Calculated properties

Task: estimate the r²SCAN result for PdAl6 (Cmcm).
Answer: volumetric mass density 3.96 g/cm3, ΔE vs. competing phases 105 meV atom⁻¹, energy of cohesion 3.85 eV/atom and total DOS at the Fermi energy 0.38 per eV per atom

Experimentally, NaTaO3 (perovskite type, Pnma) has a density of 7.119 g/cm³ (X-ray cell volume).
Q: What does r2SCAN+rVV10 give for tetragonal perovskite sodium tantalum oxide?
A: The volumetric mass density is 7.12 g/cm3, the ΔE vs. competing phases is 11 meV atom⁻¹ and the energy of cohesion is 6.51 eV/atom.

Q: What does r²SCAN give for CaLaCd4 (Imm2)?
A: The volumetric mass density is 6.48 g/cm3, the ΔE vs. competing phases is -4 meV atom⁻¹, the energy of cohesion is 2.11 eV/atom and the total DOS at the Fermi energy is 0.71 per eV per atom.

Q: What does r²SCAN give for Np2Ru3Ge (R-3m)?
A: The volumetric mass density is 13.41 g/cm3, the ΔE vs. competing phases is -57 meV atom⁻¹, the energy of cohesion is 5.73 eV/atom and the total DOS at the Fermi energy is 0.96 per eV per atom.